Computed values

scheelite-type YVO4 in I41/a
functional: PBE+U
hole mass (harmonic mean over directions): 2.145 m_e

ordered Mo0.5W0.5Te2 in P-6m2, #187
functional: rev-vdW-DF2
remark: doubtful
hole mass (harmonic mean over directions): 1.445 m_e

strontium zinc nitride Sr2ZnN2 in I4/mmm, #139, +2% biaxial strain in the (100) plane
functional: GLLB-SC
remark: doubtful
hole mass (harmonic mean over directions): 0.984 m_e

ZrSSe, sheet, +3% biaxial strain in its plane
functional: optB88-vdW
hole mass (harmonic mean over directions): 0.229 m_e
energy relative to the unstrained cell: 18.07 meV/atom
mean in-plane stress, positive in tension: 2.294 N/m

ordered KTa0.5Nb0.5O3 in C2, #5
functional: r2SCAN meta-GGA
hole mass (harmonic mean over directions): 1.721 m_e

ScIn3O6 in R-3
functional: TPSS
remark: doubtful
hole mass (harmonic mean over directions): 2.333 m_e

ordered ScIn0.5Ga0.5YN3 in C2, #5
functional: DFT (PBEsol)
hole mass (harmonic mean over directions): 0.613 m_e

Hf3GeO8 in Cmmm, #65
functional: DFT (PBEsol)
remark: doubtful
hole mass (harmonic mean over directions): 0.818 m_e

ordered Ta0.5Nb0.5SeSI2, two-dimensional (2D) nanosheet, +3% uniaxial strain in its plane, at right angles to a shortest lattice vector
functional: DFT (PBEsol)
remark: doubtful
hole mass (harmonic mean over directions): 1.522 m_e

InGa2AlO6 in Cm
functional: DFT (PBEsol)
remark: doubtful
hole mass (harmonic mean over directions): 4.200 m_e

ordered Ga0.75Al0.25N in Amm2, #38
functional: r2SCAN meta-GGA
hole mass (harmonic mean over directions): 0.458 m_e

ordered In0.5Al0.5N in R3m, #160, +1.6% uniaxial strain along [0001], other dimensions held
functional: DFT (PBE)
hole mass (harmonic mean over directions): 0.250 m_e
energy relative to the unstrained cell: 3.306 meV/atom
uniaxial stress, positive in tension: 5.122 GPa

ordered In0.2Ga0.4Al0.4As in I-4m2, #119, +3% biaxial strain in the (001) plane, other dimensions held
functional: r2SCAN+D3(BJ)
hole mass (harmonic mean over directions): 0.129 m_e

barium lead zirconium oxide BaPbZr2O6 in P4/mmm, #123, +3% uniaxial strain along [110], other dimensions held
functional: DFT (PBE)
remark: doubtful
hole mass (harmonic mean over directions): 1.503 m_e

sodium potassium selenide Na2KSe3 in Amm2, #38
functional: DFT (PBE)
remark: doubtful: the gap is so narrow that the bands may be inverted
hole mass (harmonic mean over directions): 1.150 m_e

K2TaSbO6 in P4/mmm, #123
functional: r2SCAN meta-GGA
remark: doubtful
hole mass (harmonic mean over directions): 1.223 m_e

CdSnO3 in R32, -3% biaxial strain in the (0001) plane
functional: DFT (PBEsol)
remark: doubtful
hole mass (harmonic mean over directions): 1.384 m_e
energy relative to the unstrained cell: 21.57 meV/atom

ordered AlTe0.25Se0.625S0.125 in Pm, #6, +3% uniaxial strain along [100]
functional: PBE+D3(BJ)
hole mass (harmonic mean over directions): 0.381 m_e
energy relative to the unstrained cell: 5.409 meV/atom
uniaxial stress, positive in tension: 2.269 GPa

Ga2NBr in P-6m2
functional: r2SCAN+rVV10
hole mass (harmonic mean over directions): 1.268 m_e

Si in C2/m, #12, +2.4% uniaxial strain along [100]
functional: GFN1-xTB (tight binding)
hole mass (harmonic mean over directions): 0.360 m_e
energy relative to the unstrained cell: 3.726 meV/atom
uniaxial stress, positive in tension: 2.189 GPa
experimental value: unstrained Si (Fd-3m): hole mass 0.49 m_e (300 K)

GaB3N2As2 in Pmm2, #25
functional: rev-vdW-DF2
remark: doubtful: the gap is so narrow that the bands may be inverted
hole mass (harmonic mean over directions): 0.287 m_e

lithium bismuth niobium oxide Li2BiNbO6 in R3, #146
functional: DFT (PBE)
remark: doubtful
hole mass (harmonic mean over directions): 8.531 m_e

Ca2SbH in P-6m2, #187, at 6 GPa
functional: LAK
hole mass (harmonic mean over directions): 1.031 m_e

ordered Ba0.5Ca0.5Mg2Sb2 in P2/m, #10
functional: DFT (PBEsol)
hole mass (harmonic mean over directions): 0.229 m_e